DFT results

With DFT (LDA), we obtain for Cd substituting for Ag in Ag3AsO4 (P-43n) (1 in 12) a density of states within about 0.4 eV of the Fermi level of 0.051 states/eV per atom.

Calculations on neutral Li in an interstitial position in tetragonal HgBa2CuO4 (#123) (simulation box of 32 atoms) with DFT-PBEsol yield a density of states within about 0.4 eV of the Fermi level of 0.230 states/eV per atom.

Calculations on a neutral Zn-on-Mo antisite in trigonal Mo2Zn9Al3 (#164) (simulation box of 42 atoms) with DFT (r2SCAN) (remark: doubtful: the average over energy may be far from the value at the Fermi level itself, and can even change the other way) yield a density of states within about 0.4 eV of the Fermi level of 0.245 states/eV per atom.

With r2SCAN+SOC, we obtain for O substituting for N (next to 6 Mo) in TiMoAlN (P-3m1) (1 in 8) a density of states within about 0.4 eV of the Fermi level of 0.502 states/eV per atom.

With DFT-PBEsol, we obtain for a neutral Np monovacancy in trigonal neptunium trihydride (#164) (simulation box of 48 atoms) a density of states within about 0.4 eV of the Fermi level of 0.937 states/eV per atom, a spin polarisation near the Fermi level of 5.21 %, a net spin moment of the cell of 2.435 μB and a largest spin moment on one atom of 2.869 μB.

Calculations on a neutral Mn-on-Ge antisite (site 1 of 3) in tetragonal La2Cu3MnGe4 (#115) (simulation box of 30 atoms) with DFT (r2SCAN) yield a density of states within about 0.4 eV of the Fermi level of 0.326 states/eV per atom, a spin polarisation near the Fermi level of 10.98 %, a net spin moment of the cell of 17.05 μB and a largest spin moment on one atom of 4.134 μB.

Calculations on W substituting for Bi (9-fold site) in Ba7Bi3O2 (I4/mmm) (1 in 6) with r2SCAN+SOC yield a density of states within about 0.4 eV of the Fermi level of 0.335 states/eV per atom.

With hybrid DFT (HSE06), we obtain for Co replacing Sn in Co2Si-type Pd2Sn (site fraction 1/8) a density of states within about 0.4 eV of the Fermi level of 0.252 states/eV per atom, a spin polarisation near the Fermi level of -3.24 %, a net spin moment of the cell of 2.794 μB and a largest spin moment on one atom of 2.607 μB.

With DFT (LDA), we obtain for Cd substituting for Ti (6-fold site) in Ti4Cu2O (Fd-3m) (1 in 16) a density of states within about 0.4 eV of the Fermi level of 1.018 states/eV per atom, a net spin moment of the cell of 0.003 μB and a largest spin moment on one atom of 0.000 μB.

With optPBE-vdW, we obtain for La2Ti13Se12 (P1) (close pair) (remark: doubtful: the cells may differ in a second way, such as a distortion that only some of them made, so their differences needn't come from the stated change) a density of states within about 0.4 eV of the Fermi level of 0.842 states/eV per atom.

With hybrid DFT (HSE06), we obtain for a neutral vanadium monovacancy in cubic V6PtGa (#200) (simulation box of 32 atoms) a density of states within about 0.4 eV of the Fermi level of 0.714 states/eV per atom.

Calculations on La substituting for Sr in SrCa2Cu2 (P4/mbm) (1 in 6) with DFT (r2SCAN) yield a density of states within about 0.4 eV of the Fermi level of 0.684 states/eV per atom.

Calculations on a neutral Ge-on-Al antisite in trigonal Y3NiAl3Ge2 (#157) (simulation box of 27 atoms) with DFT (r2SCAN) yield a density of states within about 0.4 eV of the Fermi level of 0.411 states/eV per atom.

With hybrid DFT (HSE06), we obtain for O replacing N (site 2 of 4) in tetragonal HfZr4CN4 (#107) (site fraction 1/20) a density of states within about 0.4 eV of the Fermi level of 0.232 states/eV per atom.

Calculations on Si replacing Ge (site 2 of 3) in orthorhombic Y2AgNi3Ge4 (#21) (site fraction 1/12) with DFT-PBEsol yield a density of states within about 0.4 eV of the Fermi level of 0.472 states/eV per atom.

With DFT-PBEsol, we obtain for a neutral Y monovacancy in tetragonal YZr2Ni9 (#123) (simulation box of 48 atoms) (remark: doubtful) a density of states within about 0.4 eV of the Fermi level of 0.840 states/eV per atom.

Calculations on orthorhombic ZrPtGe (#62) with WC (remark: doubtful: the average over energy may be far from the value at the Fermi level itself, and can even change the other way) yield a density of states within about 0.4 eV of the Fermi level of 0.298 states/eV per atom.

Calculations on monoclinic Y8Sb3Te4 (#12) with DFT-PBEsol yield a density of states within about 0.4 eV of the Fermi level of 0.466 states/eV per atom.

Calculations on orthorhombic La5Pt2Sn (#69) with hybrid DFT (HSE06) yield a density of states within about 0.4 eV of the Fermi level of 0.751 states/eV per atom.

Calculations on Bi replacing Ge (site 1 of 3) in orthorhombic La2Ni3RhGe4 (#21) (site fraction 1/12) with DFT-PBEsol yield a density of states within about 0.4 eV of the Fermi level of 0.647 states/eV per atom.

With hybrid DFT (HSE06), we obtain for Pb replacing Sb in rhombohedral SnSbAs2 (#160) (site fraction 1/7) a density of states within about 0.4 eV of the Fermi level of 0.340 states/eV per atom.

Calculations on Ta replacing Ti in C15 TiCr2 (site fraction 1/8) with DFT (r2SCAN) yield a density of states within about 0.4 eV of the Fermi level of 0.564 states/eV per atom.

Calculations on orthorhombic Lu2Pt (#62) with r2SCAN-L yield a density of states within about 0.4 eV of the Fermi level of 0.851 states/eV per atom.

With DFT (r2SCAN), we obtain for Eu5Bi3 (P63/mcm) a density of states within about 0.4 eV of the Fermi level of 2.956 states/eV per atom, a spin polarisation near the Fermi level of 99.15 % and a largest spin moment on one atom of 7.035 μB.